Relaxed structures from a DFT study of Se on N's site at the threading edge (a-type) dislocation in GaN (P63mc)

They can include metastable forms and reference structures, such as a clean host or a free molecule. Learned potentials proposed many of the starting structures, and made any amorphous part.

The defect in the dipole's cell (Ga340N339Se, net moment 1 μB), relaxed in r2SCAN:
680
Lattice="27.1075 0 -0.0001 1.6682 27.6389 -0.0003 0 0 10.3674" pbc="T T T"
Ga 19.454 0.192 0.003
Ga 22.82 0.209 -0.001
Ga 16.057 0.338 0.005
Ga 26.227 0.373 0.003
Ga 12.663 0.53 0.004
Ga 2.526 0.556 0.003
Ga 5.92 0.707 0.003
Ga 9.278 0.7 0.003
Ga 17.821 2.95 0
Ga 21.137 2.903 0
Ga 0.73 3.107 0
Ga 14.464 3.098 0
Ga 4.147 3.303 0
Ga 11.06 3.304 0
Ga 7.607 3.472 0.002
Ga 13.753 17.236 0
Ga 7.633 17.412 -0.001
Ga 10.711 17.373 0
Ga 15.4 19.965 0.004
Ga 2.939 20.062 0
Ga 12.317 20.106 0.002
Ga 6.06 20.158 0.001
Ga 9.195 20.173 0.001
Ga 14.088 22.795 -0.001
Ga 4.37 22.851 -0.001
Ga 7.613 22.915 0.001
Ga 10.848 22.896 0.001
Ga 22.825 25.066 0.005
Ga 19.318 25.213 0.008
Ga 26.293 25.272 0.005
Ga 15.918 25.404 0.006
Ga 2.587 25.461 0.002
Ga 5.94 25.599 0.001
Ga 9.254 25.64 0.002
Ga 12.566 25.57 0.003
Ga 21.244 19.142 0.072
N 18.03 8.44 1.947
N 21.158 8.384 1.946
N 24.294 8.417 1.946
N 27.406 8.543 1.944
N 14.938 8.581 1.946
N 3.331 8.763 1.937
N 11.922 8.797 1.936
N 6.152 9.168 1.889
N 9.108 9.19 1.887
N 19.637 11.191 1.937
N 22.702 11.17 1.936
N 16.601 11.325 1.939
N 25.754 11.271 1.937
N 1.647 11.487 1.936
N 13.611 11.54 1.937
N 4.579 11.796 1.922
N 10.681 11.825 1.922
N 7.628 11.931 1.917
N 21.176 13.934 1.922
N 24.206 13.987 1.926
N 18.16 14.057 1.931
N 27.189 14.215 1.932
N 15.186 14.291 1.937
N 3.049 14.483 1.932
N 12.215 14.525 1.935
N 6.09 14.639 1.931
N 9.171 14.652 1.932
N 19.686 16.748 1.916
N 22.694 16.673 1.909
N 25.641 16.926 1.922
N 16.745 17.031 1.932
N 1.506 17.198 1.935
N 13.76 17.256 1.941
N 4.547 17.361 1.938
N 7.631 17.423 1.939
N 10.716 17.387 1.94
N 21.22 19.373 1.851
N 24.045 19.605 1.893
N 18.364 19.738 1.92
N 26.988 19.906 1.934
N 15.381 19.981 1.945
N 2.945 20.07 1.941
N 12.31 20.116 1.946
N 6.061 20.161 1.945
N 9.193 20.177 1.946
N 24.966 22.513 1.936
N 28.237 22.707 1.948
N 19.456 0.164 1.973
N 22.827 0.194 1.968
N 16.061 0.303 1.969
N 26.228 0.341 1.966
N 2.526 0.524 1.966
N 12.667 0.497 1.968
N 5.92 0.686 1.971
N 9.278 0.679 1.972
N 17.82 2.926 1.964
N 21.136 2.882 1.964
N 24.465 2.937 1.963
N 0.731 3.076 1.963
N 14.464 3.068 1.965
N 4.148 3.269 1.968
N 11.061 3.27 1.97
N 7.607 3.462 1.983
N 19.519 5.629 1.957
N 22.773 5.624 1.957
N 16.255 5.712 1.959
N 26.051 5.7 1.958
N 2.271 5.857 1.962
N 12.944 5.876 1.963
N 5.69 6.128 1.974
N 9.535 6.151 1.973
Se 21.123 22.095 1.998
N 17.338 22.604 1.952
N 4.376 22.841 1.952
N 14.074 22.79 1.954
N 7.614 22.907 1.955
N 10.843 22.889 1.955
N 22.842 25.081 1.985
N 19.342 25.172 1.981
N 26.302 25.247 1.968
N 2.591 25.435 1.961
N 15.925 25.371 1.968
N 5.94 25.578 1.962
N 9.253 25.623 1.964
N 12.567 25.551 1.965
Ga 19.47 2.022 2.595
Ga 22.811 2.042 2.594
Ga 16.11 2.149 2.595
Ga 26.182 2.177 2.595
Ga 12.722 2.341 2.597
Ga 2.477 2.359 2.597
Ga 5.905 2.542 2.6
Ga 9.304 2.538 2.6
Ga 21.144 4.728 2.592
Ga 17.868 4.772 2.592
Ga 24.429 4.777 2.592
Ga 0.643 4.909 2.593
Ga 14.56 4.907 2.592
Ga 4.036 5.101 2.598
Ga 11.178 5.109 2.597
Ga 7.603 5.325 2.635
Ga 19.577 7.471 2.592
Ga 22.737 7.466 2.592
Ga 25.893 7.537 2.592
Ga 16.435 7.552 2.593
Ga 1.903 7.678 2.594
Ga 13.338 7.699 2.594
Ga 4.926 7.889 2.594
Ga 10.332 7.909 2.593
Ga 21.165 10.219 2.59
Ga 18.081 10.277 2.591
Ga 24.256 10.252 2.59
Ga 15.038 10.421 2.592
Ga 27.321 10.38 2.591
Ga 3.218 10.6 2.588
Ga 12.046 10.636 2.588
Ga 6.134 10.959 2.587
Ga 9.131 10.976 2.586
Ga 19.639 13.016 2.586
Ga 22.704 12.994 2.585
Ga 25.756 13.099 2.587
Ga 16.611 13.159 2.589
Ga 1.643 13.325 2.585
Ga 13.629 13.381 2.588
Ga 4.608 13.606 2.589
Ga 10.662 13.634 2.59
Ga 7.633 13.728 2.589
Ga 21.173 15.746 2.574
Ga 24.226 15.801 2.584
Ga 18.15 15.878 2.589
Ga 27.202 16.048 2.583
Ga 15.188 16.129 2.588
Ga 3.069 16.309 2.588
Ga 12.203 16.35 2.591
Ga 6.103 16.455 2.59
Ga 9.165 16.467 2.591
Ga 22.659 18.478 2.579
Ga 19.739 18.566 2.586
Ga 25.603 18.745 2.576
Ga 16.799 18.857 2.589
Ga 1.462 19.03 2.588
Ga 13.804 19.088 2.594
Ga 4.525 19.187 2.59
Ga 7.63 19.248 2.591
Ga 10.735 19.214 2.592
Ga 26.694 21.717 2.584
Ga 15.623 21.8 2.588
Ga 2.794 21.894 2.586
Ga 12.425 21.944 2.59
Ga 6.011 21.99 2.589
Ga 9.221 22.007 2.59
Ga 24.647 24.318 2.602
Ga 17.562 24.432 2.601
Ga 28.057 24.524 2.591
Ga 14.196 24.621 2.593
Ga 4.3 24.671 2.59
Ga 7.605 24.741 2.591
Ga 10.89 24.724 2.592
Ga 22.827 26.949 2.598
Ga 19.387 27.035 2.596
Ga 26.233 27.082 2.595
Ga 15.987 27.213 2.596
Ga 2.532 27.264 2.594
Ga 5.92 27.419 2.594
Ga 12.604 27.395 2.595
Ga 9.264 27.468 2.595
Ga 7.636 8.448 2.717
Ga 23.681 21.297 2.678
Ga 18.722 21.459 2.666
Ga 21.068 24.382 2.666
N 21.144 4.738 4.55
N 24.425 4.791 4.55
N 16.445 7.547 4.538
N 19.579 7.47 4.539
N 22.735 7.466 4.539
N 25.885 7.536 4.537
N 1.886 7.67 4.532
N 13.36 7.686 4.532
N 4.894 7.864 4.522
N 10.37 7.881 4.521
N 7.64 8.153 4.51
N 21.164 10.211 4.531
N 24.26 10.243 4.531
N 18.077 10.266 4.532
N 15.034 10.405 4.532
N 27.327 10.365 4.53
N 3.229 10.58 4.526
N 12.04 10.616 4.527
N 6.152 10.914 4.504
N 9.119 10.933 4.503
N 19.632 13.005 4.523
N 22.707 12.984 4.522
N 16.603 13.147 4.529
N 25.767 13.086 4.524
N 1.664 13.301 4.526
N 13.615 13.359 4.53
N 4.627 13.581 4.52
N 10.648 13.61 4.521
N 7.636 13.706 4.517
N 21.169 15.734 4.503
N 24.229 15.796 4.513
N 18.151 15.881 4.523
N 27.222 16.022 4.522
N 15.181 16.112 4.531
N 3.086 16.287 4.527
N 12.193 16.331 4.531
N 6.111 16.439 4.527
N 9.163 16.452 4.528
N 22.659 18.482 4.488
N 19.743 18.591 4.503
N 25.619 18.718 4.506
N 16.811 18.86 4.528
N 1.47 19.012 4.531
N 13.805 19.074 4.538
N 4.531 19.177 4.535
N 7.632 19.241 4.536
N 10.735 19.204 4.538
N 23.6 21.339 4.536
N 26.693 21.722 4.544
N 15.629 21.806 4.547
N 2.796 21.899 4.544
N 12.426 21.947 4.547
N 6.012 21.996 4.545
N 9.222 22.011 4.546
N 19.469 2.035 4.56
N 22.806 2.052 4.559
N 16.112 2.171 4.557
N 26.181 2.206 4.555
N 2.477 2.392 4.559
N 12.721 2.371 4.561
N 5.906 2.565 4.569
N 9.303 2.56 4.569
N 17.871 4.784 4.551
N 0.637 4.931 4.551
N 14.567 4.925 4.551
N 4.031 5.129 4.56
N 11.184 5.133 4.56
N 7.606 5.334 4.594
N 18.804 21.572 4.58
N 21.011 24.211 4.622
N 24.633 24.341 4.568
N 17.549 24.462 4.562
N 14.194 24.639 4.558
N 28.051 24.55 4.556
N 4.299 24.693 4.553
N 10.89 24.74 4.554
N 7.606 24.758 4.553
N 22.802 26.925 4.571
N 19.391 27.04 4.56
N 26.229 27.112 4.56
N 15.984 27.247 4.56
N 2.532 27.298 4.557
N 5.922 27.445 4.559
N 12.602 27.42 4.561
N 9.264 27.49 4.56
Ga 19.451 0.182 5.187
Ga 22.817 0.203 5.188
Ga 16.059 0.333 5.189
Ga 26.227 0.374 5.187
Ga 12.662 0.533 5.188
Ga 2.527 0.558 5.187
Ga 5.92 0.708 5.186
Ga 9.277 0.701 5.187
Ga 17.821 2.948 5.184
Ga 21.136 2.901 5.183
Ga 24.463 2.957 5.184
Ga 0.73 3.107 5.184
Ga 14.464 3.097 5.183
Ga 4.147 3.304 5.184
Ga 11.06 3.305 5.183
Ga 7.606 3.473 5.185
Ga 19.521 5.639 5.18
Ga 22.772 5.636 5.18
Ga 16.261 5.723 5.179
Ga 26.046 5.713 5.179
Ga 2.264 5.872 5.175
Ga 12.951 5.888 5.173
Ga 5.691 6.156 5.171
Ga 9.53 6.182 5.169
Ga 18.033 8.436 5.181
Ga 21.159 8.383 5.181
Ga 24.293 8.415 5.181
Ga 27.401 8.534 5.181
Ga 14.945 8.569 5.182
Ga 3.324 8.743 5.181
Ga 11.933 8.776 5.18
Ga 6.186 9.112 5.161
Ga 9.081 9.134 5.159
Ga 19.635 11.185 5.18
Ga 22.704 11.165 5.179
Ga 16.597 11.314 5.181
Ga 25.76 11.261 5.18
Ga 1.658 11.466 5.178
Ga 13.604 11.518 5.179
Ga 4.601 11.767 5.175
Ga 10.664 11.796 5.175
Ga 7.63 11.907 5.173
Ga 21.174 13.934 5.175
Ga 24.209 13.986 5.176
Ga 18.16 14.057 5.179
Ga 27.205 14.193 5.177
Ga 15.175 14.271 5.18
Ga 3.068 14.46 5.178
Ga 12.2 14.502 5.181
Ga 6.099 14.622 5.179
Ga 9.166 14.635 5.18
Ga 22.676 16.698 5.164
Ga 19.713 16.781 5.172
Ga 25.652 16.906 5.172
Ga 16.746 17.02 5.183
Ga 1.517 17.175 5.178
Ga 13.753 17.234 5.184
Ga 4.555 17.346 5.182
Ga 7.633 17.412 5.183
Ga 10.711 17.372 5.184
Ga 21.253 19.535 5.244
Ga 24.044 19.602 5.151
Ga 18.394 19.74 5.193
Ga 26.981 19.886 5.175
Ga 15.39 19.966 5.188
Ga 2.943 20.062 5.182
Ga 12.312 20.106 5.187
Ga 6.061 20.158 5.184
Ga 9.194 20.173 5.185
Ga 24.945 22.494 5.171
Ga 17.299 22.633 5.205
Ga 28.234 22.714 5.178
Ga 14.069 22.797 5.188
Ga 4.376 22.852 5.183
Ga 7.613 22.916 5.184
Ga 10.841 22.897 5.186
Ga 22.821 25.04 5.203
Ga 19.312 25.191 5.201
Ga 26.297 25.275 5.19
Ga 15.91 25.41 5.19
Ga 2.589 25.464 5.186
Ga 5.94 25.6 5.185
Ga 9.252 25.641 5.186
Ga 12.562 25.573 5.187
Ga 20.634 22.289 5.302
N 2.524 0.523 7.149
N 17.821 2.927 7.149
N 21.136 2.881 7.147
N 24.459 2.929 7.147
N 0.729 3.074 7.147
N 14.46 3.075 7.148
N 19.52 5.63 7.141
N 22.773 5.624 7.14
N 16.256 5.714 7.143
N 26.049 5.698 7.142
N 2.27 5.856 7.146
N 12.943 5.879 7.146
N 18.031 8.442 7.13
N 21.158 8.385 7.13
N 24.294 8.417 7.129
N 27.405 8.542 7.128
N 14.939 8.583 7.129
N 3.331 8.762 7.12
N 11.923 8.799 7.119
N 6.152 9.168 7.073
N 9.108 9.19 7.07
N 19.638 11.194 7.12
N 22.702 11.172 7.119
N 16.603 11.331 7.123
N 25.754 11.271 7.12
N 1.648 11.485 7.12
N 13.613 11.542 7.122
N 4.579 11.795 7.106
N 10.682 11.825 7.105
N 7.628 11.931 7.1
N 21.176 13.94 7.107
N 24.206 13.989 7.108
N 18.166 14.072 7.115
N 27.191 14.211 7.116
N 15.189 14.298 7.122
N 3.049 14.482 7.116
N 12.216 14.526 7.118
N 6.091 14.639 7.115
N 9.172 14.651 7.115
N 22.69 16.674 7.081
N 19.705 16.783 7.096
N 25.649 16.917 7.107
N 16.753 17.053 7.122
N 1.508 17.195 7.118
N 13.762 17.257 7.124
N 4.549 17.36 7.122
N 7.632 17.422 7.123
N 10.717 17.387 7.124
N 21.264 19.535 7.108
N 24.079 19.571 7.072
N 18.38 19.792 7.114
N 26.996 19.901 7.117
N 15.384 19.985 7.128
N 2.949 20.071 7.125
N 12.311 20.116 7.131
N 6.062 20.162 7.129
N 9.194 20.177 7.13
N 24.964 22.5 7.132
N 28.238 22.705 7.134
N 4.377 22.841 7.137
N 14.068 22.79 7.143
N 7.613 22.907 7.139
N 10.841 22.889 7.14
N 2.588 25.433 7.146
N 5.939 25.578 7.146
N 9.252 25.623 7.148
N 12.562 25.553 7.149
N 19.45 0.161 7.157
N 22.81 0.172 7.156
N 16.051 0.32 7.153
N 26.223 0.336 7.15
N 12.662 0.504 7.152
N 5.919 0.686 7.155
N 9.277 0.681 7.156
N 4.147 3.269 7.152
N 11.059 3.273 7.153
N 7.606 3.463 7.166
N 5.689 6.128 7.157
N 9.534 6.153 7.157
N 20.53 22.473 7.206
N 17.296 22.624 7.151
N 22.803 25.017 7.167
N 19.279 25.225 7.154
N 26.291 25.237 7.154
N 15.907 25.386 7.152
Ga 22.651 18.478 7.709
Ga 19.775 18.622 7.713
Ga 18.884 21.587 7.702
Ga 20.962 24.254 7.702
Ga 19.471 2.019 7.776
Ga 22.803 2.028 7.776
Ga 16.106 2.158 7.778
Ga 26.179 2.173 7.778
Ga 12.72 2.345 7.781
Ga 2.476 2.358 7.781
Ga 5.904 2.542 7.784
Ga 9.303 2.539 7.784
Ga 21.144 4.726 7.775
Ga 17.869 4.773 7.775
Ga 24.426 4.773 7.775
Ga 0.642 4.907 7.776
Ga 14.558 4.911 7.776
Ga 4.035 5.101 7.782
Ga 11.178 5.111 7.781
Ga 7.603 5.326 7.819
Ga 19.577 7.472 7.775
Ga 22.736 7.465 7.775
Ga 25.892 7.536 7.776
Ga 16.436 7.554 7.776
Ga 1.903 7.677 7.777
Ga 13.338 7.701 7.777
Ga 4.926 7.888 7.778
Ga 10.333 7.911 7.777
Ga 21.164 10.22 7.773
Ga 18.082 10.28 7.774
Ga 24.256 10.253 7.773
Ga 15.04 10.425 7.774
Ga 27.32 10.379 7.774
Ga 3.219 10.599 7.772
Ga 12.047 10.638 7.771
Ga 6.135 10.958 7.771
Ga 9.132 10.976 7.77
Ga 19.639 13.021 7.768
Ga 22.703 12.996 7.766
Ga 25.756 13.099 7.769
Ga 16.616 13.168 7.77
Ga 1.645 13.323 7.77
Ga 13.632 13.385 7.771
Ga 4.609 13.606 7.772
Ga 10.663 13.634 7.773
Ga 7.634 13.728 7.773
Ga 21.173 15.753 7.754
Ga 24.223 15.803 7.758
Ga 18.164 15.901 7.759
Ga 27.208 16.041 7.768
Ga 15.197 16.14 7.771
Ga 3.071 16.307 7.772
Ga 12.206 16.351 7.775
Ga 6.104 16.454 7.774
Ga 9.166 16.467 7.775
Ga 25.624 18.727 7.771
Ga 16.829 18.894 7.773
Ga 1.468 19.028 7.771
Ga 13.811 19.09 7.775
Ga 4.528 19.187 7.774
Ga 7.631 19.248 7.775
Ga 10.737 19.214 7.776
Ga 23.718 21.241 7.848
Ga 26.702 21.71 7.77
Ga 15.635 21.805 7.772
Ga 2.795 21.893 7.771
Ga 12.426 21.944 7.774
Ga 6.011 21.99 7.773
Ga 9.221 22.007 7.774
Ga 24.624 24.304 7.782
Ga 17.547 24.445 7.772
Ga 28.052 24.523 7.774
Ga 14.191 24.622 7.775
Ga 4.298 24.671 7.774
Ga 7.604 24.741 7.775
Ga 10.889 24.725 7.776
Ga 22.797 26.905 7.775
Ga 19.376 27.046 7.778
Ga 26.225 27.073 7.778
Ga 15.982 27.222 7.778
Ga 2.53 27.263 7.778
Ga 5.919 27.418 7.778
Ga 12.602 27.397 7.778
Ga 9.263 27.468 7.778
Ga 7.636 8.448 7.901
N 22.72 18.404 9.628
N 19.696 18.527 9.641
N 19.47 2.04 9.742
N 22.806 2.055 9.74
N 16.111 2.175 9.742
N 26.18 2.205 9.739
N 2.477 2.391 9.743
N 12.722 2.37 9.745
N 21.145 4.739 9.733
N 17.871 4.785 9.734
N 24.425 4.791 9.733
N 0.638 4.93 9.734
N 14.566 4.925 9.736
N 4.032 5.128 9.744
N 11.184 5.133 9.744
N 16.444 7.547 9.721
N 19.579 7.469 9.723
N 22.735 7.465 9.722
N 25.886 7.535 9.72
N 1.887 7.668 9.715
N 13.359 7.686 9.716
N 4.894 7.863 9.706
N 10.37 7.881 9.705
N 7.64 8.153 9.694
N 21.164 10.208 9.715
N 24.261 10.24 9.714
N 18.076 10.263 9.716
N 15.032 10.402 9.715
N 27.33 10.362 9.713
N 3.23 10.58 9.71
N 12.039 10.616 9.711
N 6.152 10.914 9.688
N 9.119 10.934 9.687
N 19.629 12.998 9.706
N 22.71 12.977 9.704
N 16.595 13.139 9.71
N 25.775 13.077 9.706
N 1.664 13.303 9.71
N 13.614 13.361 9.713
N 4.627 13.581 9.704
N 10.648 13.61 9.705
N 7.636 13.706 9.7
N 21.17 15.72 9.69
N 24.251 15.77 9.689
N 18.13 15.858 9.695
N 27.221 16.028 9.707
N 15.18 16.116 9.713
N 3.085 16.289 9.711
N 12.193 16.332 9.714
N 6.111 16.44 9.711
N 9.163 16.453 9.712
N 25.598 18.736 9.702
N 16.83 18.874 9.716
N 1.462 19.015 9.715
N 13.813 19.076 9.722
N 4.528 19.178 9.719
N 7.632 19.242 9.72
N 10.737 19.205 9.722
N 23.474 21.356 9.692
N 18.915 21.566 9.694
N 26.653 21.72 9.729
N 15.668 21.804 9.739
N 2.782 21.899 9.729
N 12.439 21.946 9.733
N 6.009 21.996 9.729
N 9.225 22.011 9.731
N 21.015 24.283 9.695
N 28.045 24.547 9.739
N 14.201 24.637 9.741
N 4.297 24.691 9.737
N 10.893 24.739 9.738
N 7.606 24.757 9.737
N 22.801 26.934 9.749
N 26.226 27.11 9.742
N 15.988 27.243 9.745
N 2.531 27.296 9.741
N 5.922 27.444 9.743
N 12.604 27.418 9.745
N 9.265 27.488 9.744
N 5.907 2.564 9.753
N 9.303 2.559 9.753
N 7.606 5.333 9.777
N 24.617 24.341 9.75
N 17.569 24.457 9.751
N 19.391 27.054 9.752
Ga 20.629 22.44 10.012
Ga 6.186 9.112 10.344
Ga 9.081 9.134 10.342
Ga 24.005 19.615 10.341
Ga 24.891 22.492 10.348
Ga 24.464 2.959 10.366
Ga 19.521 5.639 10.364
Ga 22.773 5.636 10.364
Ga 16.26 5.723 10.362
Ga 26.046 5.713 10.362
Ga 2.264 5.871 10.358
Ga 12.951 5.888 10.357
Ga 5.691 6.156 10.355
Ga 9.53 6.181 10.353
Ga 18.032 8.434 10.365
Ga 21.159 8.381 10.364
Ga 24.293 8.414 10.364
Ga 27.402 8.532 10.365
Ga 14.943 8.567 10.365
Ga 3.324 8.744 10.365
Ga 11.933 8.776 10.364
Ga 19.634 11.179 10.364
Ga 22.705 11.159 10.363
Ga 16.594 11.309 10.364
Ga 25.763 11.255 10.364
Ga 1.659 11.467 10.362
Ga 13.604 11.519 10.363
Ga 4.601 11.768 10.359
Ga 10.663 11.797 10.359
Ga 7.63 11.907 10.357
Ga 21.174 13.917 10.359
Ga 18.15 14.04 10.362
Ga 24.219 13.967 10.362
Ga 27.205 14.195 10.36
Ga 15.175 14.272 10.362
Ga 3.068 14.461 10.362
Ga 12.199 14.502 10.364
Ga 6.099 14.622 10.363
Ga 9.166 14.635 10.363
Ga 22.706 16.633 10.358
Ga 19.682 16.718 10.358
Ga 25.65 16.912 10.356
Ga 16.745 17.023 10.359
Ga 1.517 17.177 10.363
Ga 4.555 17.347 10.366
Ga 18.427 19.747 10.356
Ga 26.972 19.888 10.363
Ga 17.355 22.619 10.359
Ga 28.214 22.711 10.362
